First-principles data

Q: What does LDA give for trigonal Nb2Mo2Co3 (P3m1, no. 156) (remark: doubtful: it includes the strain energy of another functional's geometry)?
A: The energy of mixing from Mo4Co3 and Nb4Co3 in the P6/mmm structure is -18.94 meV/atom.